Y₁₀PN in P2/m, monoclinic
functional: DFT-PBEsol
average DOS within approximately ±0.4 eV of the Fermi level: 1.194 states/eV per atom
Voigt–Reuss–Hill shear modulus: 25.37 GPa
Young's modulus (Voigt–Reuss–Hill average): 64.82 GPa
highest Γ-point phonon frequency of the simulation cell: 396.4 1/cm
formation energy referenced to the R3̄m phases of Y₅N and Y₅P: 23.48 meV per atom
Poisson's ratio (Voigt–Reuss–Hill average): 0.277

RuPt in P4/mmm, tetragonal
functional: DFT-PBEsol
average DOS within approximately ±0.4 eV of the Fermi level: 1.307 states/eV per atom
Voigt–Reuss–Hill shear modulus: 172.5 GPa
Young's modulus (Voigt–Reuss–Hill average): 438.7 GPa
highest Γ-point phonon frequency of the simulation cell: 212.6 1/cm
Poisson's ratio (Voigt–Reuss–Hill average): 0.272
longitudinal wave speed c_L in a polycrystal: 5.622 km/s

Mn₂C in I4/mcm, tetragonal
functional: DFT (LDA)
average DOS within approximately ±0.4 eV of the Fermi level: 1.368 states/eV per atom
spin polarisation near the Fermi level: 5.88 %
largest on-site spin moment: 0.335 μB

LaYSbSe in P2/m, monoclinic
functional: AM05
average DOS within approximately ±0.4 eV of the Fermi level: 0.446 states/eV per atom

Ba₈SbP₃ in Amm2, orthorhombic
functional: r²SCAN+SOC
remark: doubtful
average DOS within approximately ±0.4 eV of the Fermi level: 0.482 states/eV per atom

BaMn₂PbGe in Cmcm, orthorhombic
functional: hybrid DFT (HSE06)
remark: not the ground state
average DOS within approximately ±0.4 eV of the Fermi level: 0.342 states/eV per atom
spin polarisation near the Fermi level: -17.69 %
largest on-site spin moment: 4.428 μB

Ti₄C in Pm3̄m, cubic
functional: mBEEF
average DOS within approximately ±0.4 eV of the Fermi level: 1.351 states/eV per atom

CrWPt₂ in C2/m, monoclinic
functional: DFT (r2SCAN)
average DOS within approximately ±0.4 eV of the Fermi level: 0.802 states/eV per atom
spin polarisation near the Fermi level: 27.48 %
largest on-site spin moment: 3.044 μB

Ru₃Zn₂Si in P2/m, monoclinic
functional: hybrid DFT (HSE06)
average DOS within approximately ±0.4 eV of the Fermi level: 0.688 states/eV per atom

Sr₂Pt₂Si₃Ge₃ in C2, monoclinic
functional: DFT (r2SCAN)
average DOS within approximately ±0.4 eV of the Fermi level: 0.295 states/eV per atom
highest Γ-point phonon frequency of the simulation cell: 385.6 1/cm
formation energy referenced to the I4mm phases of SrPtGe₃ and SrPtSi₃: 4.469 meV per atom

ZnMoSe4 in P2/c
functional: DFT-PBEsol
average DOS within approximately ±0.4 eV of the Fermi level: 0.497 states/eV per atom

La₃Y₃InGa₂Ge₃ in C2, monoclinic, +3% biaxial strain in the (001) plane
functional: DFT-PBEsol
average DOS within approximately ±0.4 eV of the Fermi level: 0.789 states/eV per atom
E_strain: 19.72 meV per atom
average in-plane stress (σ_xx + σ_yy)/2 (tensile > 0): 3.862 GPa

TaMo2Pt in Ama2
functional: DFT-PBEsol
average DOS within approximately ±0.4 eV of the Fermi level: 1.023 states/eV per atom
Voigt–Reuss–Hill shear modulus: 105.8 GPa
Young's modulus (Voigt–Reuss–Hill average): 280.8 GPa
highest Γ-point phonon frequency of the simulation cell: 285.2 1/cm
Poisson's ratio (Voigt–Reuss–Hill average): 0.327
longitudinal wave speed c_L in a polycrystal: 5.248 km/s

Pt₃In in R3̄m, rhombohedral
functional: HSEsol+SOC
average DOS within approximately ±0.4 eV of the Fermi level: 0.505 states/eV per atom

Ti₃AgN₂ in P6₃/mmc, hexagonal
functional: DFT (LDA)
remark: doubtful: the average over energy may be far from the value at the Fermi level itself, and can even change the other way
average DOS within approximately ±0.4 eV of the Fermi level: 0.649 states/eV per atom

Ti3Ag5 in Amm2
functional: DFT (LDA)
average DOS within approximately ±0.4 eV of the Fermi level: 1.099 states/eV per atom
spin polarisation near the Fermi level: 6.68 %
largest on-site spin moment: 0.898 μB

SnCSi6 in Pmm2
functional: DFT (r2SCAN)
average DOS within approximately ±0.4 eV of the Fermi level: 0.097 states/eV per atom
highest Γ-point phonon frequency of the simulation cell: 647.9 1/cm
formation energy referenced to the Pmmn phases of SnSi₃ and CSi₃: 145.9 meV per atom

pyrite-type PtBi₂
functional: DFT (LDA)
average DOS within approximately ±0.4 eV of the Fermi level: 0.371 states/eV per atom

TiRh2Si in Fmmm
functional: DFT (r2SCAN)
average DOS within approximately ±0.4 eV of the Fermi level: 0.484 states/eV per atom

Sr4BiMoH4 in Cmmm
functional: DFT (r2SCAN)
average DOS within approximately ±0.4 eV of the Fermi level: 0.173 states/eV per atom
spin polarisation near the Fermi level: 35.93 %
highest Γ-point phonon frequency of the simulation cell: 1007 1/cm

Cu₂VTeS₃ in Cm, monoclinic
functional: HSE06+D3(BJ)
average DOS within approximately ±0.4 eV of the Fermi level: 0.291 states/eV per atom
formation energy referenced to the P4̄2m phases of Cu₂VS₄ and Cu₂VTe₄: -32.41 meV per atom

SrAu₂AgZn₂ in C2/m, monoclinic
functional: TM
average DOS within approximately ±0.4 eV of the Fermi level: 0.375 states/eV per atom

Pt₅S₃Se₅Te₂ in P3m1, trigonal
functional: HSE06+D3(BJ)
remark: doubtful: it relaxed to a cell whose proportions differ from the given one's by over 8%
average DOS within approximately ±0.4 eV of the Fermi level: 0.187 states/eV per atom
Voigt–Reuss–Hill shear modulus: 47.11 GPa
Young's modulus (Voigt–Reuss–Hill average): 115.0 GPa
elastic stiffness coefficient c11: 223.0 GPa
elastic stiffness coefficient c12: 66.10 GPa
elastic stiffness coefficient c13: 49.51 GPa

Hg2Sn4Se5Te in P3m1
functional: DFT (r2SCAN)
average DOS within approximately ±0.4 eV of the Fermi level: 0.325 states/eV per atom

BaCaMg₂ in C2/m, monoclinic
functional: optB88-vdW
average DOS within approximately ±0.4 eV of the Fermi level: 0.897 states/eV per atom

BaLaZnIn₃ in P3m1, trigonal
functional: hybrid DFT (HSE06)
average DOS within approximately ±0.4 eV of the Fermi level: 0.300 states/eV per atom
Voigt–Reuss–Hill shear modulus: 28.95 GPa
Young's modulus (Voigt–Reuss–Hill average): 68.41 GPa
highest Γ-point phonon frequency of the simulation cell: 158.7 1/cm
Poisson's ratio (Voigt–Reuss–Hill average): 0.181
longitudinal wave speed c_L in a polycrystal: 3.434 km/s

ZrNi4Ga in F-43m
functional: SOGGA
average DOS within approximately ±0.4 eV of the Fermi level: 0.807 states/eV per atom

Hf₂NbC₃ in C2/m, monoclinic
functional: DFT (r2SCAN)
average DOS within approximately ±0.4 eV of the Fermi level: 0.237 states/eV per atom

BaSrMg₄Ag₆ in P6/mmm, hexagonal, +1.5% biaxial strain in the (10-10) plane
functional: OFR2
average DOS within approximately ±0.4 eV of the Fermi level: 0.469 states/eV per atom

CoAlRuCu in I4/mmm, tetragonal
functional: HISS
average DOS within approximately ±0.4 eV of the Fermi level: 0.315 states/eV per atom
spin polarisation near the Fermi level: 6.49 %
highest Γ-point phonon frequency of the simulation cell: 337.5 1/cm
largest on-site spin moment: 1.898 μB

Ta5V in P2/m
functional: AM05
average DOS within approximately ±0.4 eV of the Fermi level: 1.396 states/eV per atom

Ga₃B₃As₄Sb₂ in P3m1, trigonal, on the lattice of Al3B3As4Sb2
functional: DFT (r2SCAN)
average DOS within approximately ±0.4 eV of the Fermi level: 0.103 states/eV per atom